Within r²SCAN with spin–orbit coupling, tetragonal Ti$_5$Mn$_4$Sn (P4/mmm) is found to have a magnetic anisotropy constant K of -0.062 MJ/m³ and a MCA energy of -0.015 meV per magnetic atom. P-type carriers in tetragonal Cd$_2$OS (I$\bar{4}$2d) was studied in HSE06 with spin–orbit coupling, where its largest ratio of power factor to scattering time at 300 K with a thermopower of at least 100 μV/K in magnitude equals 7.6 ×10¹⁰ W/(m K² s). CsRbIrF6 (P312) was studied in r²SCAN, where its electric field gradient V$_{zz}$ at Ir equals 45.6 ×10²¹ V/m², its Ir quadrupolar asymmetry parameter η$_Q$ equals 0.00, its abs(C$_Q$) for Ir equals 900 MHz and its Ir NQR frequency ν$_{NQR}$ (highest line) equals 450 MHz. Within r²SCAN+U, double perovskite La$_2$CoFeO$_6$ (P2$_1$/c) is found to have an electron effective mass for density of states calculations of 1.1 m₀, an electron effective density of states (Nc) at 300 K of 3e+19 per cm³, an E(next same-spin CB) − E(lowest CB) of 0.09 eV, a separation between the spin-up and spin-down conduction band minima of 0.26 eV, a hole effective mass of 1.1 m₀ and a hole DOS effective mass of 1.4 m₀. Within r²SCAN, triclinic SrAg$_2$SiSeS$_3$ (P1) is found to have an Ag rms displacement from equilibrium along a, ⟨u_a²⟩^(1/2), at 298 K of 0.164 Å, an rms vibrational amplitude of Ag in the b direction at 298 K of 0.171 Å, a r.m.s. amplitude of thermal vibration of Ag along the c-axis at T = 298 K of 0.167 Å, a Sr rms displacement from equilibrium along a, ⟨u_a²⟩^(1/2), at 298 K of 0.138 Å, an rms vibrational amplitude of Sr in the b direction at 298 K of 0.123 Å and a r.m.s. amplitude of thermal vibration of Sr along the c-axis at T = 298 K of 0.138 Å. hexagonal Cr$_2$IrC (P6$_3$/mmc) was studied in r²SCAN, where its Weiss temperature equals -681 K. trigonal AcScIrO$_6$ (P312) was studied in r²SCAN, where its electric field gradient V$_{zz}$ at Ir equals -0.42 ×10²¹ V/m², its Ir quadrupolar asymmetry parameter η$_Q$ equals 0.86, its abs(C$_Q$) for Ir equals 8.34 MHz and its Ir NQR frequency ν$_{NQR}$ (highest line) equals 4.66 MHz. tetragonal LaAuZnGa$_2$ (I$\bar{4}$m2) was studied in r²SCAN, where its electric field gradient V$_{zz}$ at Au equals -9.68 ×10²¹ V/m² and its Au quadrupolar asymmetry parameter η$_Q$ equals 0.00. Within r²SCAN+rVV10, Bi(0001) deposited on Al$_2$O$_3$(100) (β-gallia type) (remark: this method failed a lab check: a work of adhesion's change between two substrates) is found to have a wetting angle θ of 80 °. tetragonal NiPt$_5$Ag$_2$ (I4/mmm) was studied in r²SCAN with spin–orbit coupling, where its magnetic anisotropy constant K equals -2.53 MJ/m³ and its MCA energy equals -1.9 meV per magnetic atom. Nb2CoAl3 (P63/mmc) was studied in r²SCAN with spin–orbit coupling, where its μ$_{orb}$ of Nb (spins ∥ c) equals 0.014 μ_B. Ta at the W position in monoclinic Rb$_2$WO$_4$ (C2/m) (in the growth that favours it most) was studied in r²SCAN with HSE06 band edges (remark: further charges may be stable), where its E$_{form}$ (E$_F$ at midgap) equals 0.85 eV.